Sc6As4SeS (C2) | PET-MAD-S 1.6 (machine-learned potential) | formation energy -1.76 eV per atom
Cd8S6TeSe (Pm) | WC (remark: doubtful: it includes the strain energy of another functional's geometry) | formation energy -0.60 eV per atom
CdHgV2O6 (P1), P1 order with 50% unlike pairs | GGA-PBEsol | formation energy -1.86 eV per atom
YLuC3N6 (Cm) | PET-OMAD-S (machine-learned potential) | formation energy -0.73 eV per atom